When Co3(AsO4)2 (space group P21/c) is calculated with r²SCAN+U, the band gap pressure coefficient is 11.2 meV/GPa, the calculated change in band gap per unit volumetric strain is -1.10 eV, the calculated derivative of the smallest direct gap with respect to ln V is -1.72 eV, the log-log slope of magnetic moment versus volume is 0.04 and the bulk modulus of elasticity is 97.9 GPa.

We ran r2SCAN on PtPu (space group Cmcm, No. 63) and found that its stiffness coefficient c11 is 128 GPa, its stiffness coefficient c12 is 74.2 GPa, its stiffness coefficient c13 is 91.0 GPa, its stiffness coefficient c22 is 148 GPa, its stiffness coefficient c23 is 85.5 GPa and its stiffness coefficient c33 is 141 GPa.

We ran r2SCAN on Pd6Te (space group R-3m, No. 166) and found that its Drude plasma energy ħΩ_p is 4.52 eV, its rms Fermi velocity ⟨v_F²⟩^(1/2) is 4.24 ×10⁵ m/s, its figure of merit ρ0λ is 11.0 ×10⁻¹⁶ Ω m², its minimum plasma frequency is 3.83 eV, its Drude plasma energy (maximum over directions) is 4.83 eV and its resistivity–mean free path product along the best axis is 9.94 ×10⁻¹⁶ Ω m².

We ran r²SCAN+rVV10 on C28H24CoN18 (space group P-1, No. 2) and found that its energy above hull (E_hull) is 241 meV per atom, its E_coh is 5.06 eV atom⁻¹ and its calculated density is 1.60 g/cc.

We ran HSE06 on AlAu3 (space group Immm, No. 71) and found that its calculated energy gap is 0.0 eV.

We ran r2SCAN on Ga4Pd3NiLa2 (space group P-4m2, No. 115) and found that its number of electrons in occupied 5d states per La atom is 2.0, its centroid of the occupied La 5d PDOS (EF = 0) is -2.52 eV, its number of electrons in occupied 4f states per La atom is 0.2, its centroid of the occupied La 4f PDOS (EF = 0) is -1.83 eV, its number of electrons in occupied 3d states per Ni atom is 8.9 and its centroid of the occupied Ni 3d PDOS (EF = 0) is -1.68 eV.

We ran r2SCAN on Ta3Mn (space group Immm) and found that its ε2^inter(3 eV) is 19 and its ε2^inter(5 eV) is 14.

We ran r2SCAN on NbTiAs (space group Pmmn, No. 59) and found that its volume-normalized absorption cross section of a small nanosphere in water (400–700 nm) is 12 μm²/μm³ and its volume-normalized absorption cross section of a small nanosphere in water (700–1350 nm) is 4.7 μm²/μm³.